Simulation summary

Within finite-field PBEsol, those unreacted O-H bonds that were held in place (1 per cell) around the step O-H* + SiMe3(NMe2) → O-SiMe3* + HNMe2 on Si$_{0.5}$Ge$_{0.5}$(100) with OH on the Si atom and H on the Ge atom of every dimer, alternating sides along the row (A$_{cell}$ = 1.2 nm²) (remark: not checked against measurements; one random arrangement of the alloy; the product may have lower forms; each bond is taken as a local mode) is found to have a summed infrared intensity of their stretches (after the step, field normal to the surface) of 12 km/mol.
Be$_\text{C}$ in orthorhombic Mo$_{2}$C (Pbcn, orthorhombic) was studied in DFT-r2SCAN, where its Bader charge of Be equals 0.95 e, its magnetic moment of Be equals 0 μB, its relaxation volume equals 3.7 Å³ and its shortest Be-Mo distance equals 2.18 Å.
Within binary-encounter-Bethe (BEB) theory on G0W0 levels//ωB97X-D3(BJ), gaseous Y(OAc)3 (name: tris(acetato)yttrium) (remark: not checked against measurements) is found to have a total electron-impact ionization cross section at 12 eV of 0.317 Å², a total electron-impact ionization cross section at 15 eV of 2.26 Å², a total electron-impact ionization cross section at 20 eV of 7.48 Å², a total electron-impact ionization cross section at 30 eV of 15.9 Å², a total electron-impact ionization cross section at 50 eV of 24.0 Å² and a total electron-impact ionization cross section at 70 eV of 26.6 Å².
Ti diffusion via vacancies in hexagonal NbB$_{2}$ (P6/mmm, hexagonal) (substituting for Nb, as a complex with a vacant Nb site) was studied in PBEsol on r²SCAN geometries (remark: the same calculation in r2SCAN missed its lab check), where its activation energy of diffusion at a fixed vacancy concentration equals 6.37 eV.
Within PBEsol on r²SCAN geometries, Re$_\text{Si}$ in orthorhombic TiSi$_{2}$ (Fddd, orthorhombic) (remark: not checked against measurements) is found to have a solution energy (against bulk Re and bulk Si) of 1.91 eV.
the gas-phase reaction Hf(OH)$_{3}$F + H$_{2}$O → Hf(OH)$_{4}$ + HF was studied in CCSD(T)//ωB97X-D3(BJ) (remark: the same calculation in ωB97M-V missed its lab check on activation energies; the saddle lies below the separated products; its basis overbinds saddles with such heavy atoms, so the barrier is probably too low), where its activation enthalpy at 298 K (from separated reactants, singlet path) equals 11.3 kJ/mol.
The (O$_\text{N}$ + B$_\text{N}$) complex in h-BN (at the measured lattice, charge 0, spin 1/2, about C1 symmetry, nucleus: N with 3 B at 1.44 to 1.45 Å, 3.27 Å from the atom with the most spin, the higher in isotropic coupling's size of 2 such) was studied in DD-PBE0 on HSE06 geometries, where its isotropic ¹⁴N hyperfine coupling a equals 4.11 MHz, its axial ¹⁴N hyperfine coupling b (A∥ = a + 2b) equals 1.03 MHz, its quadrupole coupling eQVzz/h of ¹⁴N equals -0.13 MHz and its net spin on the atom (in its Voronoi cell) equals 0.021 electrons.
Within DFT-HSE06, the (S$_\text{O}$ + Li$_\text{Ga}$) complex in monoclinic Ga$_{2}$O$_{3}$ (charge -1, spin 1/2, on the Ga site with 4 O at a mean 1.84 Å and the O site with 3 Ga at a mean 1.91 Å, about Cs symmetry, nucleus: O with 2 Ga at 1.79 to 1.84 Å and 1 Li at 1.82 Å, 2.86 Å from the atom with the most spin, mean of 2 alike) (remark: this charge is never the stable one) is found to have an isotropic ¹⁷O hyperfine coupling a of -19.6 MHz, an axial ¹⁷O hyperfine coupling b (A∥ = a + 2b) of -10.3 MHz, a quadrupole coupling eQVzz/h of ¹⁷O of -5.56 MHz, a field-gradient asymmetry η of 0.70, a net spin on the atom (in its Voronoi cell) of 0.061 electrons and a net s spin on the atom (in its PAW sphere) of 0.003 electrons.
Within PBEsol on HSE06 geometries, the (Ga$_\text{Mg}$ + F$_\text{O}$) complex in rock-salt MgO (charge +1, spin 1/2, about C4v symmetry, nucleus: Mg with 1 F at 1.95 Å and 5 O at 1.99 to 2.10 Å, 4.49 Å from the atom with the most spin) (remark: this charge is never the stable one) is found to have a quadrupole coupling eQVzz/h of ²⁵Mg of -2.82 MHz and a net spin on the atom (in its Voronoi cell) of 0.004 electrons.
Within rev-vdW-DF2//r²SCAN+rVV10, the etch step (*O)3Si(CH3) + OH(g) → (*O)3Si(CH2•) + H2O(g) (OH• taking H) on single-silanol-terminated (101) surface of α-cristobalite SiO$_{2}$ with a hydroxyl density of 4.9 nm⁻² (1.63 nm² slab model) (remark: not checked against measurements) is found to have an adsorption energy before reaction (negative if bound) of -0.61 eV, a reaction energy (from the separated reactants to the separated products) of -0.77 eV, a reaction energy (from the separated reactants to the adsorbed products, before desorption) of -1.38 eV and a desorption energy of the gaseous product of 0.61 eV.
Within PBEsol on HSE06 geometries, C on O's site with added H (charge +7; 2.8 Å into the amorphous InGaZn4O7 from the interface; nearest its centre are O at 0.9 Å, C at 1.3 Å and H at 1.3 Å) in a stack of amorphous Al$_{2}$O$_{3}$ film on amorphous InGaZn$_{4}$O$_{7}$ (remark: atoms' shifts narrowly missed their lab check; one small model of the interface; includes a wider rearrangement of the stack; an unsure alignment; atoms move off their sites) is found to have an initial-state O 1s binding-energy shift caused by the defect (one atom 0.9 Å from the defect's centre) of 2.51 eV, an initial-state O 1s binding-energy shift caused by the defect (one atom 1.7 Å from the defect's centre) of 2.07 eV, an initial-state O 1s binding-energy shift caused by the defect (one atom 2.0 Å from the defect's centre) of 2.32 eV, an initial-state Zn 2p binding-energy shift caused by the defect (one atom 2.3 Å from the defect's centre) of 1.21 eV, an initial-state Zn 2p binding-energy shift caused by the defect (one atom 2.4 Å from the defect's centre) of 1.04 eV and an initial-state O 1s binding-energy shift caused by the defect (one atom 2.5 Å from the defect's centre) of 2.27 eV.
selenium-doped 4H-SiC (P6_3mc) with [Se_C] = 7.6×10²⁰ cm⁻³ (1.56% of that sublattice) (neutral dopants in a periodic cell, on a hexagonal site adjacent to 4 Si, pure-host r2SCAN lattice, site symmetry m, spin-orbit coupling excluded) was studied in LAK on r²SCAN geometries (remark: not checked against measurements; another form is close in energy, and other methods may prefer it; other states lie between the host-like edges), where its calculated change in the band gap on doping (between the host-like band edges) equals -0.049 eV.
Within DFT-r2SCAN, the (O$_\text{i}$ + Hf$_\text{Al}$) complex in α-Al$_{2}$O$_{3}$ (lowest-energy structure taken separately for each charge) (remark: the supercell may bias an open shell's anisotropy; not checked against measurements) is found to have a lowest principal value of the elastic dipole (positive if it expands the crystal) (charge +2, Fermi level at the valence band top) of 25.1 eV, a middle principal value of the elastic dipole (positive if it expands the crystal) (charge +2, Fermi level at the valence band top) of 26.2 eV and a highest principal value of the elastic dipole (positive if it expands the crystal) (charge +2, Fermi level at the valence band top) of 44.0 eV.
Within DD-PBE0 on r²SCAN geometries, an extra Ni atom in amorphous sp²-bonded BN (net charge +1, Fermi energy at midgap, cell average over ground-state sites) (remark: not checked against measurements; the glass is a bond-switching model; the glass settled further in some cells) is found to have a solution energy (against a free Ni atom) of -2.96 eV.
Cu_1 on Mo(211) was studied in DFT-PBEsol (remark: the same calculation in r2SCAN+rVV10 missed its lab check on barriers), where its hopping diffusion barrier in the easiest direction equals 0.324 eV, its hopping diffusion barrier in the second easiest direction equals 1.113 eV and its barrier for exchange with a surface atom equals 1.655 eV.
The reaction Si-O + HBr → Si-Br + H-O of one molecule with one Si-O bond in Si$_{28}$B$_{6}$P$_{4}$O$_{75}$ glass (a borophosphosilicate with Si, B and P in the atomic proportions 14:3:2) (typical-bond average, N = 3) was studied in r²SCAN on r²SCAN+rVV10 geometries (remark: the same calculation in r2SCAN+rVV10 missed its lab check on reaction energies; the glass is a bond-switching model; at some sites the attacked bond doesn't fully break), where its reaction energy (from the free gas and the empty glass, negative if favourable) equals 1.46 eV.
nitrogen vacancy (V_N) in the vicinity of the Al$_{2}$O$_{3}$/Al$_{0.25}$Ga$_{0.75}$N(0001) interface (0.9 Å into the Al0.25Ga0.75N from interface 2, the N face, (000-1), of Al0.25Ga0.75N against Al2O3, total charge +2, reaction: H in the N vacancy → the vacancy + H on a nearby anion) was studied in DFT-r2SCAN (remark: one path at one site in one model; the products have a lower arrangement; only H's modes are counted; not checked against measurements), where its zero-point correction to the forward barrier (with hydrogen) equals -0.016 eV, its zero-point correction to the forward barrier (with deuterium) equals -0.011 eV, its zero-point correction to the reverse barrier (with hydrogen) equals -0.161 eV, its zero-point correction to the reverse barrier (with deuterium) equals -0.114 eV, its zero-point correction to the reaction energy (with hydrogen) equals 0.145 eV and its zero-point correction to the reaction energy (with deuterium) equals 0.103 eV.
Within r²SCAN ΔSCF on HSE06 geometries, an In atom (bonded to 4 O at 2.06 to 2.22 Å and 1 N at 2.16 Å; bonded to the added N; 6.4 Å into the amorphous In3GaZn2O8 from the interface) at an O vacancy with added N (charge -1; 6.8 Å into the amorphous In3GaZn2O8 from the interface) in a stack of amorphous Al$_{2}$O$_{3}$ film on amorphous In$_{3}$GaZn$_{2}$O$_{8}$ (remark: atoms' shifts narrowly missed their lab check; one small model of the interface; includes a wider rearrangement of the stack) is found to have a core-level In 3d binding-energy shift (relative to the same atom without the defect) of -0.25 eV.
Vacancy-trapped phosphorus in cubic W (Pm-3n, cubic) (energetically most favorable W site, P adjacent to 10 W) was studied in DFT-r2SCAN (remark: not checked against measurements), where its binding energy of interstitial P to the vacancy (positive if they attract, without zero-point energy) equals 6.71 eV and its binding energy of interstitial P to the vacancy (positive if they attract, with zero-point energy) equals 6.76 eV.
An O atom (bonded to 2 Ga and 1 Zn; 3.16 Å from the defect) at interstitial H (charge +1; as a hydroxyl; nearest metals Ga at 2.4 Å, Zn at 2.4 Å, Ga at 2.7 Å, Ga at 2.7 Å and Zn at 2.9 Å) in non-crystalline Ga-Zn oxide of metal composition Ga:Zn = 1:1 was studied in DFT-r2SCAN (remark: such values missed their lab check; a learned potential made the glass; includes a lasting rearrangement of the glass), where its quadrupole coupling C_Q of ¹⁷O equals 4.17 MHz and its field-gradient asymmetry η equals 0.69.
Within PBEsol on HSE06 geometries, Cu$_\text{Hf}$ in tetragonal HfSiO$_{4}$ (I4$_{1}$/amd, tetragonal) (charge -1, spin 1, approx. C2v) is found to have a net spin on all the Cu atoms of 0.94 electrons, a net spin on all the Hf atoms of 0.01 electrons, a net spin on all the O atoms of 1.03 electrons and a net spin on all the Si atoms of 0.02 electrons.
The (H$_\text{i}$ + Si$_\text{N}$) complex in β-Si$_{3}$N$_{4}$ (3-fold Si-coordinated N site, mean distance 1.74 Å, total magnetic moment 0 μB for q = 0 and 1 μB for q = -1) was studied in DD-r²SCAN (remark: one charge is never the lowest (negative U)), where its transition level above valence band (0/-1) equals 5.63 eV and its transition level below conduction band (0/-1) equals 1.32 eV.
Se$_\text{Te}$ in cubic ZnTe (F-43m, cubic) was studied in r²SCAN+rVV10 with HSE06 band edges, where its only stable charge equals 0.00 e.
O diffusion along the coincident-site Mo(110)/TaN(0001) heterointerface (N-terminated, WC-type TaN) (15:14 lattice match, 0.4° rotation, strains of 1.4% and -0.7% in TaN) was studied in RPBE (remark: the same calculation in r2SCAN missed its lab check; an idealized interface; metastable, as the host can rebuild around the defect), where its activation energy including any defect formation (along [-111]) equals 2.00 eV and its activation energy including any defect formation (along [1-12]) equals 1.66 eV.